Simulation summary

IrPd$_2$Ge$_4$ (P-1, #2), +2% uniaxial strain along [001], other dimensions held by PBEsol (remark: doubtful: it relaxed to a cell whose proportions differ from the given one's by over 8%) → density of states within about 0.2 eV of the Fermi level 0.307 states/eV per atom, energy relative to the unstrained cell 5.176 meV/atom, uniaxial stress, positive in tension 5.170 GPa
CsCl-type PbS, at 1.5 GPa by PBEsol+D3 (remark: doubtful) → density of states within about 0.2 eV of the Fermi level 0.381 states/eV per atom
Cs5KAs2 (P-6m2) by BEEF-vdW → density of states within about 0.2 eV of the Fermi level 0.457 states/eV per atom
Y$_2$NBi (P4/nmm, #129), +6.75% shear strain between [100] and [001] by rMS-RPBEl → density of states within about 0.2 eV of the Fermi level 0.078 states/eV per atom